Zr(C2H5)Cl3 adsorbed on Al-terminated D023-ZrAl3(110) was studied in rev-vdW-DF2 (remark: this method missed its lab check), where its formation energy (against Zr(s), CH4(g), HCl(g) and H2(g)) equals -5.13 eV.